wurtzite phase of bulk AlN, no applied stress by PBEsol on r²SCAN+rVV10 geometries (remark: not checked against measurements) → optical permittivity normal to (0001) 4.7
SnO₂ (P42/mnm) doped on the Sn site at an atomic ratio Ce/(Ce + Sn) = 2.08% (5.7×10²⁰ cm⁻³), periodically repeated neutral dopants, lattice constants fixed at the undoped r2SCAN values, no SOC by TASK on r²SCAN geometries (remark: the same calculation in HSE06 missed its lab check; other states lie between the host-like edges) → calculated shift in bandgap energy from the undoped to the doped crystal (host-like band edges) 0.128 eV
3-atom Ru cluster on bare bixbyite In2O3(111), best structure found, including reacted configurations by rev-vdW-DF2 (remark: the same calculation in r2SCAN+rVV10 missed its lab check; it reacts with the surface, and a lower structure may well be missing) → energy per atom to break the cluster up completely into isolated adatoms on the surface 0.93 eV, formation energy per atom relative to the bulk metal 1.90 eV, per-atom atomization energy of the supported cluster, to free atoms and the bare surface 5.26 eV
the gas-phase dissociative ionization e⁻ + SiF2(NiPr2) → SiF(NiPr2) + F⁺ + 2 e⁻ by B2GP-PLYP-D3(BJ)//ωB97X-D3(BJ) (remark: not checked against measurements) → thermochemical threshold at 0 K 21.87 eV